[r²SCAN] a-InGaZnO4 at a low density of 5.24 g/cm³, O atom (bonded to 2 In and 2 Zn; 2.96 Å from the defect) at interstitial H (charge -1; as H on metal; nearest metals Zn at 1.6 Å, Zn at 1.7 Å, Ga at 2.7 Å, Zn at 3.1 Å and In at 3.1 Å) (remark: not checked against measurements; a learned potential made the glass; usually not the lowest form at this charge; without the cell's charged background, about 0.2 eV higher per unit of positive charge; with the core hole its sign may differ): initial-state O 1s binding-energy shift (relative to its element's mean in the defect-free film) = 0.07 eV, initial-state O 1s binding-energy shift (relative to the same atom without the defect) = -0.04 eV
[r2SCAN + T-matrix and Boltzmann transport] 4H-SiC in P63mc, P_i, 4H host, orientation-averaged, 1×10²⁰ defects per cm³ in charge state +1, scattering by free electrons and holes omitted (remark: this method missed its lab check on dopants that give free carriers; the defect's scattering is probably a little low): lattice thermal conductivity at 300 K (with only the defect's force-constant change, as if it had no mass) = 169 W/(m K)
[HISS] an O vacancy near the interface of ZrO2/SiO2 on Si(001), 2.2 Å into the amorphous SiO2 from interface 1, the upper (001) face of Si against SiO2, at a site bonded to 2 Si (remark: one site in one model; one charge is only metastable; not converged with the cell's size; the same calculation in HSE06 missed its lab check): transition level above valence band of Si (+2/+1) = -0.62 eV, transition level above valence band of Si (+2/0) = -0.75 eV, transition level above valence band of Si (+1/0) = -0.89 eV
[optB88-vdW//rev-vdW-DF2] surface reaction CH2CHCCH2O(ads) + O(ads) → CHCHCCH2O(ads) + OH(ads) on Ru(10-15) (remark: the same calculation in rev-vdW-DF2 missed its lab check): activation barrier from the separately adsorbed reactants = 1.49 eV
[r²SCAN] GaAs in F-43m, shear plane (111), shear direction [11-2], constant isotropic confining pressure 8 GPa, all other stresses relaxed, stress and strain zeroed after pressurization: distance between the Ga-As neighbours that the load stretches most (at 0% shear strain) = 2.383 Å, distance between the Ga-As neighbours that the load stretches most (at 1.4% shear strain) = 2.384 Å, distance between the Ga-As neighbours that the load stretches most (at 3.5% shear strain) = 2.387 Å, distance between the Ga-As neighbours that the load stretches most (at 7% shear strain) = 2.393 Å, distance between the Ga-As neighbours that the load stretches most (at 10.5% shear strain) = 2.398 Å, distance between the Ga-As neighbours that the load stretches most (at 14% shear strain) = 2.404 Å
[transition-state theory on optB88-vdW//r2SCAN+rVV10] pristine W(110), reaction [C5H14NSi]* + Mo(MeCp)(CO)2(NO) → MeCp* + [C5H14NSi]Mo(CO)2(NO)* (Mo(MeCp)(CO)2(NO) = dicarbonyl(methylcyclopentadienyl)(nitrosyl)molybdenum) at a full inhibitor layer of (dimethylamino)trimethylsilane (bound by SiMe3(NMe2) → SiC5H14N* + ½ H2; 2.0 per nm²), 1.48 nm² surface unit cell, gas-phase pressure of 10 Pa (remark: not checked against measurements; from a constrained structure, not a true saddle; the final products' energy is unknown; with estimated vibrations): log10 of the net rate per site in s⁻¹, ignoring competing reactions (150 °C) = -38.3, log10 of the net rate per site in s⁻¹, ignoring competing reactions (250 °C) = -31.9, log10 of the net rate per site in s⁻¹, ignoring competing reactions (350 °C) = -27.6
[r²SCAN] alpha-quartz SiO2 in P3221, B on Si's site next to interstitial Li, charge 0, C1 but nearly C2 symmetry, local vibrational mode: the 2nd highest of 4, mostly of atoms other than the defect's B, in a phonon gap: share of the mode's kinetic energy (on an O 1.52 Å from the defect's B, the higher in share of 2 such) = 0.31, share of the mode's kinetic energy (on an O 1.52 Å from the defect's B, the lower in share of 2 such) = 0.30, share of the mode's kinetic energy (on a nearby Si, the higher in share of 2 such) = 0.16, share of the mode's kinetic energy (on a nearby Si, the lower in share of 2 such) = 0.16
[DD-PBE0 on r2SCAN+rVV10 geometries] TiO2 in the rutile structure, film orientation: (100), biaxial strain: +1%, SG: C2/m (remark: not checked against measurements; its symmetry isn't settled): calculated band gap = 2.99 eV
[RPBE] symmetric Σ33 (554) [1-10] tilt boundary in bcc molybdenum (remark: the same calculation in r2SCAN missed its lab check): grain boundary energy = 1.904 J/m²
[HSE06 on r2SCAN geometries] a-InZnO (In:Zn = 2:1), O atom (bonded to 2 In and 2 Zn; 3.54 Å from the defect) at interstitial H (charge +1; as a hydroxyl; nearest metals In at 2.6 Å, In at 2.6 Å, Zn at 2.7 Å, Zn at 2.8 Å and Zn at 3.0 Å) (remark: such values missed their lab check; a learned potential made the glass; includes a lasting rearrangement of the glass): quadrupole coupling C_Q of ¹⁷O = -1.11 MHz
[CCSD(T)//ωB97X-D3(BJ)] gas-phase dissociation InMe(NCO) → InMe + NCO (remark: not checked against measurements): bond dissociation energy at 0 K = 2.57 eV
[r2SCAN ΔSCF] amorphous HfO2 between Ti3AlC(001) electrodes, Hf atom (bonded to 6 O at 1.95 to 2.26 Å; 3.1 Å into the amorphous HfO2 from the electrode's outer plane) in a stack (remark: atoms' shifts narrowly missed their lab check; one small model of the interface; the stack's own moments are left out; a final state screened by an electron from the metal, up to 1 eV under the poorly screened one; the oxide's binding energies are probably too high): difference of the Hf 4f binding energy from that of gaseous HfF4 (the solid's counted from the Fermi level, and the gas's from the vacuum level) = -8.16 eV
[r²SCAN] fcc Cu Σ5 (310)[001] symmetric tilt grain boundary with Si segregant, substituted for Cu, areal solute concentration 4.95 atoms/nm²: shortest Si-Cu distance = 2.38 Å, Bader charge of the Si solute = 0.11 e, expansion normal to the boundary, relative to the clean one = 0.09 Å
[PBE0-D3(BJ)//ωB97X-D3(BJ)] the gas-phase dissociative ionization e⁻ + MoO2Me → MoO2 + CH3⁺ + 2 e⁻ (remark: not checked against measurements): thermochemical threshold energy at 0 K = 12.96 eV
[HSE06 on r2SCAN geometries] amorphous Ga-Zn oxide (Ga:Zn = 1:1), O atom (neighbours Ga at 1.85 Å (which has 4 O), Ga at 1.92 Å (4 O), Ga at 2.01 Å (5 O), Zn at 2.22 Å (4 O); 2.58 Å from the defect) at an O vacancy (charge +2; the missing O was bonded to 1 Ga and 3 Zn; nearest metals Ga at 2.1 Å, Zn at 2.2 Å, Zn at 2.2 Å, Zn at 2.2 Å and Ga at 3.0 Å) (remark: such values missed their lab check; a learned potential made the glass; includes a lasting rearrangement of the glass; the sign means little, as η is near 1): quadrupole coupling C_Q of ¹⁷O = -3.23 MHz, field-gradient asymmetry η = 0.83
[HSEsol] diamond (C), H_i, energetically preferred configuration in each charge state: relaxation volume (charge -1, Fermi level at the valence band top) = 5.3 Å³, relaxation volume (charge -1, Fermi level at the conduction band bottom) = 4.4 Å³, slope of the formation energy with tensile biaxial strain in the (001) plane (charge -1, Fermi level at the valence band top) = -275 meV/%, slope of the formation energy with tensile strain under uniaxial stress along [110] (charge -1, Fermi level at the valence band top, minimum over orientations) = -271 meV/%, slope of the formation energy with tensile strain under uniaxial stress along [110] (charge -1, Fermi level at the valence band top, maximum over orientations) = -2 meV/%
[r2SCAN + transition-state theory with a kT/h prefactor] a Ge dangling bond (backed by three Ge) near the interface of GeO2 on Ge(001), 0.9 Å into the Ge from interface 1, total charge 0, reaction: Ge-H + H2O → Ge-OH + H2 (remark: one path at one site in one model; not checked against measurements): log10 of the zero-point-corrected forward rate per second (at 125 °C) = -7.4, log10 of the zero-point-corrected forward rate per second (at 400 °C) = 1.2
[HSE] amorphous mixed oxide of indium, gallium and zinc in the atomic proportions 1:3:6, O vacancy (charge +1; the missing O was bonded to 1 In, 2 Ga and 1 Zn; nearest metals Ga at 1.7 Å, Zn at 1.9 Å, In at 2.5 Å, Ga at 2.7 Å and Ga at 3.0 Å) (remark: not checked against measurements; a learned potential made the glass; it may ionize in a larger cell): energy relative to the mean of the two neighbouring charge states (positive if this form is never stable) = 0.95 eV
[GGA-PBEsol] ZrO2:Al (Pca2₁, 12.5% cation-site substitution, 3.12% of O sites vacant for charge balance), zero stress, single Zr28Al4O62 SQS, lowest-energy unconstrained switching path found, 32 f.u. reversed (remark: not checked against measurements; the polar phase is strongly distorted): switching barrier = 87.1 meV per formula unit
[r²SCAN] HfO2 in Pca21, Mo_Hf: distance from the Mo atom to its nearest neighbour, O (charge 0) = 2.04 Å, displacement of the Mo atom from the lattice site (charge 0) = 0.05 Å, distance from the Mo atom to its nearest neighbour, O (charge -1) = 2.07 Å, displacement of the Mo atom from the lattice site (charge -1) = 0.23 Å, distance from the Mo atom to its nearest neighbour, O (charge -2) = 2.09 Å, displacement of the Mo atom from the lattice site (charge -2) = 0.45 Å
[r2SCAN+rVV10 on r2SCAN geometries] interstitial Al impurity in a-Si:H with hydrogen concentration of 10 at.%, electron chemical potential at midgap (remark: not checked against measurements; a learned potential made the glass; the cell was lower at charge 0, which isn't counted): most stable charge state = 1 e
[RPBE + transition-state theory with r2SCAN vibrations] Si adatom on the Si/Zr-terminated (001) surface of CrB-type ZrSi, ideal bulk termination (remark: the same calculation in r2SCAN missed its lab check on pure metals' adatoms; this ideal face wouldn't be stable in equilibrium): log10 of the defect's own diffusion coefficient in cm²/s at 300 °C (across [100]) = -18.1
[r2SCAN-D4//ωB97X-D3(BJ)] gas-phase dissociation Et2O → CH3CH2OCH2 + CH3, parent molecule: diethyl ether (remark: not checked against measurements): bond dissociation energy at 0 K = 3.33 eV
[RPBE] Ir self-diffusion along the coincidence interface of Ir(111) with Al-terminated α-Al2O3(0001), 3:1 surface unit cells, twist angle 30°, in-plane strain in Al2O3 of -1.1% and -1.1% (remark: the same calculation in r2SCAN missed its lab check; an idealized interface; the cell's two interfaces act on each other across the thin layer): activation energy including any defect formation (along [-101]) = 3.10 eV, activation energy including any defect formation (along [1-21]) = 3.10 eV, activation energy in the easiest direction minus the bulk's = -0.97 eV
[DD-PBE0 on r2SCAN geometries] an extra Rh atom in hydrogenated amorphous silicon carbonitride (SiCN:H) with 39% H, Fermi level at mid-gap (remark: not checked against measurements; the glass is a bond-switching model; no lower charge was tried): most stable charge state = 0.00 e
[r2SCAN+rVV10] amorphous Al2O3 with 7.2 OH per nm², reaction MoCl5 → MoCl4* + Cl* at a full inhibitor layer of ethanethiol (bound by EtSH + OH* → C2H5S* + H2O; 4.5 per nm²), 1.11 nm² cell (remark: not checked against measurements; a surface atom is drawn up, over an unknown barrier; one patch of a glass that a learned potential made; the slab has a lower form): reaction energy (from the separated reactants to the adsorbed products) = -0.41 eV
[r2SCAN+rVV10] wurtzite-structure GaN with 16.7% of its cation sites occupied by B, (0001) epitaxial film, +2% biaxial strain, alloy modeled by one Ga40B8N48 SQS, polarization reversal of 48 formula units along the lowest path found without constraints (remark: not checked against measurements): switching barrier = 104.2 meV per formula unit
[rev-vdW-DF2] Ti(CH3C(CH2)CH3)(CH3)Cl2 adsorbed on Al-terminated γ-TiAl(110) (remark: some starts fell apart, so it may be short-lived): longest Ti-Cl bond length within the adsorbate = 2.50 Å
[LDA] polar orthorhombic (Pca21) ZrO2 with Al on 3.12% of the cation sites, Y on 3.12% of the cation sites and compensating vacancies on 1.56% of the O sites, stress-free, one quasi-random Zr30AlYO63 cell, uniform polarization reversal with the polar and spacer layers swapping roles (remark: not checked against measurements): switching barrier = 26.8 meV per formula unit, energy of the reversed state relative to the start, with the dopants left in place = 22.9 meV per formula unit, spontaneous polarization (half the charge switched along c) = 47.7 μC/cm²
[GGA-PBEsol] RhSi in Pnma, rhodium atoms randomly occupying silicon lattice sites, Si-site fraction 12%, overall site fraction 6.0/100 (remark: many defects may have changed form on relaxing; a cell changed shape, which a film might not allow): typical distance from Si to the nearest Si = 2.66 Å, typical distance from Si to the nearest Rh = 2.37 Å, typical distance from Rh to the nearest Rh = 2.74 Å
[r2SCAN + Landauer transport] asymmetrical 70° grain boundary (-1 -4 5 14)/(3 -2 -1 0) of hcp Zn (remark: this method missed its lab check; a lower structure may exist; may depend on the cell's size): specific resistance = 0.747 fΩ m², mean electron reflection probability (incident from the (-1 -4 5 14) grain) = 41.4 %, mean electron reflection probability (incident from the (3 -2 -1 0) grain) = 33.1 %, Landauer conductance per area = 0.4984 ×10¹⁵ S/m²
[ωB97M-V//ωB97X-D3(BJ)] dissociative attachment (e + YS → Y + S⁻, gas phase) (remark: not checked against measurements; an atom's spin-orbit lowering may be too small): thermochemical threshold energy at 0 K = 3.00 eV